MACE-MPA-0 (machine-learned potential) run on LaY4Bi4Sb (space group Immm) finished: bulk modulus = 51 GPa
HSE06 run on Zn4Si3GeO12 (space group Cm) finished: calculated Eg = 5.3 eV
SevenNet-0 (machine-learned potential) run on ScInAlN3 (space group P3m1), neutral Sc antisite on the In site (ScIn) (site 1 of 2), supercell size: 36 atoms, reference: pure elements finished: E_f = -3.7 eV
PBEsol run on Nb6WIr (space group Amm2), Sn substituting for Nb (site 2 of 4), 16.7% Sn finished: electronic density of states near the Fermi level (within about 0.4 eV) = 0.760 states/eV per atom
r²SCAN run on Zr3B4 (space group Immm), neutral C at an interstitial site (C_i), B-rich environment, 35 atoms per supercell finished: E_f = -0.3 eV
r²SCAN run on Ta5Pd2 (space group I4/mmm) finished: unit cell dimension a = 3.283 Å, unit cell dimension c = 22.18 Å
MACE-MPA-0 (machine-learned potential) run on ScCo2Al (space group Pm-3m) finished: heat of formation = -0.5 eV per atom
SOGGA run on Zr2TiGeO8 (space group Cmmm), O-site S (SO) (next to 1 Ge and 2 Zr), 1 in every 32 substituted (remark: doubtful: it includes the strain energy of another functional's geometry) finished: energy of substitution = 4.4 eV
EAM (force field) run on Fe3Co5Pd2 (space group P3m1) finished: polycrystalline shear modulus in the Voigt-Reuss-Hill approximation = 49.06 GPa, E_VRH = 133.5 GPa, stiffness matrix element C11 = 229.2 GPa, stiffness matrix element C12 = 150.0 GPa, stiffness matrix element C13 = 102.1 GPa, stiffness matrix element C33 = 268.8 GPa
r²SCAN run on (110) CsUAgSe3 surface (space group Cmcm), 4.0 Å thick finished: total magnetic moment per atom = 0.3 Bohr magnetons per atom
r²SCAN run on (100) MgLaNO surface (space group Pca21), 14.2 Å thick finished: surface energy = 0.9 J/m²
PBEsol run on (010) ordered MgS0.5Se0.5 surface (space group Pmmn), 21.3 Å thick finished: ionisation energy = 5.0 eV
revTPSS run on ullmannite-type IrSbSe (remark: doubtful: it includes the strain energy of another functional's geometry) finished: heat of formation = -0.4 eV per atom
r²SCAN run on HfZrO (space group P2/m) finished: cell volume per atom = 16 A^3/atom
HSE06 run on monoclinic LaTaO4 (space group P21/c) finished: calculated smallest valence-to-conduction band gap at the same k-point = 5.068 eV
r2SCAN+rVV10 run on RbFeSe2 (space group C2/c), neutral Fe vacancy, 32-atom cell, from the pure elements (remark: doubtful: it includes the strain energy of another functional's geometry) finished: E_f = 3.3 eV
r2SCAN+rVV10 run on (110) Zr2CoNiSb2 surface (space group I-42d), 4.3 Å thick finished: surface energy = 1.7 J/m²
PET-MAD-S 1.6 (machine-learned potential) run on Zr2AgS4 (space group I41/amd), Zr-site Ta (TaZr), 1 in every 8 substituted finished: energy of substitution = 2.3 eV
r²SCAN run on PdTe (space group R3m) finished: electronic density of states near the Fermi level (within about 0.4 eV) = 0.451 states/eV per atom
HSE06+D3(BJ) run on ordered PtSe1.4Te0.6 (space group Cm), sheet, 1-layer-thick film finished: calculated Eg = 1.4 eV
SevenNet-l3i5 (machine-learned potential) run on Sn2Ge9Si (space group Cm), Sn-site Pb (PbSn) (next to 4 Ge), 1 in every 4 substituted finished: energy of substitution = 0.6 eV
LDA run on ZrS2I2 (space group P-1), sheet, 1-layer-thick film finished: ionisation energy = 6.2 eV
r²SCAN run on Li2ReO3 (space group R-3c), neutral native Li interstitial (Li_i), supercell size: 48 atoms, reference: pure elements (remark: doubtful) finished: E_f = 0.6 eV
PBEsol run on Ag2In2Sn (space group P4/mbm) (remark: without LO-TO splitting) finished: ω_max(Γ) = 163 cm⁻¹
WC run on spinel ZnGa2O4, Zn-site Nb (NbZn), 1 in every 4 substituted (remark: doubtful: the moment doesn't fit the electron count, so bands are partly filled on this k-mesh) finished: total spin moment ms of the cell = 2.105 μB, largest on-site spin moment = 1.415 μB
rev-vdW-DF2 run on (10-10) HfTiSi surface (space group P-62m), 12.0 Å thick finished: electronic density of states near the Fermi level (within about 0.2 eV) = 0.899 states/eV per atom
r2SCAN+rVV10 run on Mo3Ni (space group Pm-3n), Ni-site Co (CoNi), 1 in every 8 substituted finished: electronic density of states near the Fermi level (within about 0.4 eV) = 1.077 states/eV per atom
r²SCAN run on (11-20) CoPdNi5 surface (space group R3m), 5.0 Å thick finished: surface energy = 2.2 J/m²
LDA run on Ga3Al4P7 (space group R3), neutral native Al interstitial (Al_i), supercell size: 28 atoms, reference: pure elements (remark: doubtful: it includes the strain energy of another functional's geometry) finished: E_f = 3.5 eV
r²SCAN run on La4Ir3Cu (space group Pmm2), neutral Ir-site vacancy (VIr) (site 2 of 3), supercell size: 32 atoms finished: electronic density of states near the Fermi level (within about 0.4 eV) = 0.618 states/eV per atom
HISS+SOC run on (010) BiNbO4 surface (space group C2/c), 11.2 Å thick finished: conduction band minimum below the vacuum level = 4.8 eV
PBEsol run on Ti3Sn, (110) film, approximately 10 Å thick, with In on the outermost Sn sites finished: average nearest-neighbor distance = 2.834 Å, out-of-plane distance between the outermost atoms = 8.558 Å, substituent–host NN distance in the slab = 2.944 Å